{"compound": "tantalum tetrachloride", "space_group": "C2/m, #12", "method": "r²SCAN+rVV10", "E_coh [eV atom⁻¹]": 4.35}
{"compound": "hexagonal close-packed rhenium", "method": "optB86b-vdW", "single-crystal elastic constant C33 [GPa]": 690, "single-crystal elastic constant C44 [GPa]": 160, "single-crystal elastic constant C66 [GPa]": 177, "observed": "C33 = 682.7 GPa (single crystal, 298 K), C44 = 162.5 GPa (single crystal, 298 K), C66 = 171.4 GPa (hexagonal, single crystal, 298 K)"}
{"compound": "B2 PdAl", "method": "RPBE", "mean atomic volume [Å³/atom]": 14.9}
{"compound": "Pt2B", "space_group": "P63/mmc, #194", "method": "revPBE", "mean atomic volume [Å³/atom]": 13.2}